Simulation summary

| Compound | Symmetry | Functional | Result |
|---|---|---|---|
| Y5AsSe4 | Immm | r2SCAN | absorption of a small sphere in water (400 to 700 nm) 35 μm²/μm³; absorption of a small sphere in water (700 to 1350 nm) 12 μm²/μm³ |
| Ti3HfSb2 | I4mm | r2SCAN | mean Bader charge (Hf) 1.18 e; mean Bader charge (Ti) 0.86 e; mean Bader charge (Sb) -1.88 e |
| Al2Cu3Zr3 | P63/mcm | r2SCAN | states at the Fermi level per eV per atom of its element (Zr 4d) 1.25; states at the Fermi level per eV per atom of its element (Cu 3d) 0.19; states at the Fermi level per eV per atom of its element (Al 3p) 0.38 |
| FeAgCa2O3Se | P4/nmm | r2SCAN | energy above hull 26 meV/atom; cohesive energy 4.90 eV/atom; density 5.12 g/cm³ |
| In3Ti2Hf3 | P63/mcm | r2SCAN | mean Bader basin volume (Hf) 19.3 Å³; mean Bader basin volume (Ti) 13.0 Å³; mean Bader basin volume (In) 27.3 Å³ |
| Sc8O3N5 | R-3m | r2SCAN | unscreened plasma energy of free electrons 5.38 eV; least unscreened plasma energy over polarisations 5.22 eV; lowest plasmon 2.26 eV; width of clear window above plasmon 1.05 eV; plasmonic quality −ε1/ε2 at 633 nm 2.1; sunlight absorbed by an opaque piece 38 % |
| AlAu5Sr2 | I4mm | r2SCAN | plasma frequency 4.86 eV; rms Fermi velocity 7.51 ×10⁵ m/s; resistivity times mean free path 17.0 ×10⁻¹⁶ Ω m²; lowest plasma frequency 3.34 eV; highest plasma frequency 5.46 eV; resistivity times mean free path along best axis 14.0 ×10⁻¹⁶ Ω m² |
| RuAgO3 | Pmmm | r2SCAN | wavelength (dip in reflectance) 400 nm; reflectance (dip in reflectance) 28 % |
| Sn5Ga2Ca4 | P2/m | r2SCAN | absorption of a small sphere in water (400 to 700 nm) 17 μm²/μm³; absorption of a small sphere in water (700 to 1350 nm) 3.2 μm²/μm³ |
| MnFe4Al3 | P4/mmm | r2SCAN | unscreened plasma energy of free electrons 2.52 eV; least unscreened plasma energy over polarisations 2.44 eV; lowest plasmon 18.04 eV; sunlight absorbed by an opaque piece 43 %; daylight through a 10 nm film 21 %; width of hyperbolic range 0.00 eV |
| AgInS2O8 | R-3 | r2SCAN | field gradient Vzz (Ag) 2.33 ×10²¹ V/m²; field gradient's asymmetry (Ag) 0.00; field gradient Vzz (In) -2.29 ×10²¹ V/m²; field gradient's asymmetry (In) 0.00; quadrupole coupling size (In) 42.8 MHz; highest NQR line (In) 7.13 MHz |
| CuClF | Pmmn | r2SCAN+rVV10 | formation energy -1.27 eV per atom |